First-principles data

According to DFT-LDA, a sheet of CdI2-type GeI2 [P-3m1] (1 layer) has an effective mass of electrons of 0.23 mₑ.